DFT results

Calculations on Sn2CSi5 (Cm) with PBE yield a lattice constant a of 6.741 Å, a lattice constant b of 3.897 Å, a lattice constant c of 13.06 Å, a density of 3.833 g/cm³, a mean distance to the nearest neighbour of 2.266 Å and a mean distance from C to its 4 nearest neighbours of 2.239 Å.

With PBEsol, we obtain for S substituting for N in osbornite (titanium(III) nitride) (1/16 substitution) a lattice constant a of 4.258 Å, a mean distance from the doped site to its 6 nearest neighbours of 2.313 Å and a change in volume per atom of 3.746 %.

With PBE+D3(BJ), we obtain for Pt3Te2 (I4/mmm) a lattice constant a of 3.541 Å, a lattice constant c of 16.41 Å, a density of 13.57 g/cm³, a mean distance to the nearest neighbour of 2.651 Å and a mean spacing of the layers of 8.203 Å.

Calculations on Sc2YGaN4 (Pmmm) with PBEsol yield a lattice constant a of 3.177 Å, a lattice constant b of 4.638 Å, a lattice constant c of 6.298 Å, a density of 5.451 g/cm³, a mean distance to the nearest neighbour of 2.202 Å and a mean distance from Ga to its 6 nearest neighbours of 2.204 Å.

Calculations on CoPd (P-6m2) with PBEsol yield a lattice constant a of 2.652 Å, a lattice constant c of 4.186 Å, a density of 10.77 g/cm³, a mean distance to the nearest neighbour of 2.593 Å and a shortest distance between two atoms of 2.593 Å.

With PBEsol, we obtain for In substituting for Pb in PbGeSTe (R3m) (1/7 substitution) a lattice constant a of 4.156 Å, a lattice constant c of 20.56 Å, a mean distance from the doped site to its 3 nearest neighbours of 2.706 Å and a change in volume per atom of -1.338 %.

Calculations on Sn substituting for In (next to 1 As, 2 P and 1 Sb) in In6P4SbAs (P2) (1/12 substitution) with r²SCAN yield a lattice constant a of 6.082 Å, a lattice constant b of 6.081 Å, a lattice constant c of 9.563 Å, a mean distance from the doped site to its 4 nearest neighbours of 2.680 Å and a change in volume per atom of 1.184 %.

With PBEsol, we obtain for RuCoAl2 (Fm-3m) a lattice constant a of 5.814 Å.

Calculations on In2SbBi (P4mm) with PBE+D3(BJ) yield a lattice constant a of 4.866 Å and a lattice constant c of 4.812 Å.

With r²SCAN, we obtain for In6PAs5 (Pm) a lattice constant a of 7.441 Å, a lattice constant b of 4.297 Å and a lattice constant c of 10.52 Å.

With r²SCAN, we obtain for CoNi2Si6 (Fmmm) a lattice constant a of 5.333 Å, a lattice constant b of 5.337 Å, a lattice constant c of 16.06 Å, a density of 5.011 g/cm³, a mean distance to the nearest neighbour of 2.300 Å and a mean distance from Co to its 8 nearest neighbours of 2.295 Å.

Calculations on Ga substituting for Si (site 1 of 4) in IrPt3Si4 (Pm) (doped with 6.25% gallium) with r²SCAN yield a lattice constant a of 5.504 Å, a lattice constant b of 3.592 Å, a lattice constant c of 6.021 Å, a mean distance from the doped site to its 8 nearest neighbours of 2.632 Å and a change in volume per atom of 0.339 %.

With PBEsol, we obtain for HfTiGe2Si2 (F222) a lattice constant a of 4.994 Å, a lattice constant b of 8.542 Å, a lattice constant c of 8.792 Å, a density of 7.577 g/cm³, a mean distance to the nearest neighbour of 2.616 Å and a shortest distance between two atoms of 2.604 Å.

Calculations on Sr2TiSnO6 (I4/m) with PBE yield a lattice constant a of 5.645 Å, a lattice constant c of 8.110 Å, a density of 5.625 g/cm³, a mean distance to the nearest neighbour of 2.112 Å and a shortest distance between two atoms of 1.973 Å.

With PBEsol, we obtain for GaAl5P6 (Pm) a lattice constant a of 6.688 Å, a lattice constant b of 3.866 Å and a lattice constant c of 9.460 Å.

With PBE, we obtain for Al substituting for Zn (site 2 of 2) in Mg5Zn3O8 (P-1) (1 in 6) a lattice constant a of 3.046 Å, a lattice constant b of 6.742 Å, a lattice constant c of 8.071 Å, a mean distance from the doped site to its 6 nearest neighbours of 1.980 Å and a change in volume per atom of 0.879 %.

Calculations on Si3GeSn2 (P3m1) with r²SCAN yield a lattice constant a of 4.087 Å, a lattice constant c of 10.31 Å, a density of 4.387 g/cm³, a mean distance to the nearest neighbour of 2.488 Å and a shortest distance between two atoms other than H of 2.417 Å.

With PBEsol, we obtain for InGa4PSb4 (Cm) a lattice constant a of 22.29 Å, a lattice constant b of 4.288 Å, a lattice constant c of 6.037 Å, a density of 5.446 g/cm³, a mean distance to the nearest neighbour of 2.557 Å and a β of the conventional cell of 105.5 °.

With PBE, we obtain for SrSc2HfGe2 (I4mm) a lattice constant a of 4.227 Å and a lattice constant c of 16.05 Å.

Calculations on Cl substituting for Se (next to 6 Pb) in SnPb3Se4 (Pm-3m) (doped with 12.5% chlorine) with PBEsol yield a lattice constant a of 6.077 Å, a mean distance from the doped site to its 6 nearest neighbours of 3.080 Å and a change in volume per atom of 0.446 %.

In the lab, VO2 (P42/mnm) shows a = 4.556, c = 2.86 Å (cell with a = b) and a density of 4.65 g/cm³ (tetragonal, theoretical density). With PBE, we obtain for vanadium(IV) oxide(R) a lattice constant a of 4.589 Å, a lattice constant c of 2.843 Å, a density of 4.602 g/cm³, a mean distance to the nearest neighbour of 1.925 Å and a shortest distance between two atoms of 1.925 Å.

With PBEsol, we obtain for P substituting for S in Al2CS (R3m) (doped with 14.3% phosphorus) a lattice constant a of 3.404 Å, a lattice constant c of 18.92 Å, a mean distance from the doped site to its nearest neighbour of 1.804 Å and a change in volume per atom of 0.210 %.

With r²SCAN, we obtain for InGa2PAs2 (Imm2) a lattice constant a of 4.055 Å, a lattice constant b of 12.13 Å and a lattice constant c of 5.754 Å.

In the lab, unstrained LiHg3 (Ni3Sn type, P63/mmc) shows a = 6.24, c = 4.79 Å. Calculations on LiHg3 (P63/mmc) (biaxially strained by +1.2% in the (0001) plane) with PBEsol yield a lattice constant a of 6.318 Å and a lattice constant c of 4.713 Å.

With r²SCAN, we obtain for Mo substituting for Hf in HfTa2C3 (I4/mmm) (1/5 substitution) a lattice constant a of 3.184 Å, a lattice constant c of 13.48 Å, a mean distance from the doped site to its 6 nearest neighbours of 2.249 Å and a change in volume per atom of -1.101 %.

Calculations on Hf4TaC5 (I4/m) with r²SCAN yield a lattice constant a of 7.265 Å and a lattice constant c of 4.594 Å.

Experimentally, ZrOS (P213) has a = 5.7 Å (cubic). Calculations on ZrOS (P213) with PBE yield a lattice constant a of 5.745 Å.

Calculations on ordered In0.5Ga0.5N (Cm) with PBE yield a lattice constant a of 12.49 Å, a lattice constant b of 3.390 Å, a lattice constant c of 5.911 Å, a density of 6.380 g/cm³, a mean distance to the nearest neighbour of 2.024 Å and a β of the conventional cell of 117.8 °.

With PBE+D3(BJ), we obtain for WSSe (R3m) a lattice constant a of 3.220 Å, a lattice constant c of 18.62 Å, a density of 8.784 g/cm³, a mean distance to the nearest neighbour of 2.453 Å and a mean spacing of the layers of 6.207 Å.

Calculations on Al substituting for Si (site 3 of 3) in TaSiC2 (P3m1) (1/9 substitution) with PBEsol yield a lattice constant a of 3.242 Å, a lattice constant c of 16.17 Å, a mean distance from the doped site to its 4 nearest neighbours of 2.045 Å and a change in volume per atom of 0.835 %.

In experiments on AgGaSe2 (I-42d), a = 5.97 Å (chalcopyrite, X-ray diffraction) and the density is 5.84 g/cm³ (chalcopyrite, X-ray). With PBEsol, we obtain for chalcopyrite silver selenogallate a lattice constant a of 5.924 Å, a lattice constant c of 11.15 Å, a density of 5.696 g/cm³, a mean distance to the nearest neighbour of 2.477 Å and a shortest distance between two atoms of 2.436 Å.

Calculations on Al substituting for Zn in ZnSiN2 (R-3m) (1 in 7) with PBEsol yield a lattice constant a of 2.837 Å, a lattice constant c of 14.78 Å, a mean distance from the doped site to its 6 nearest neighbours of 2.114 Å and a change in volume per atom of 0.391 %.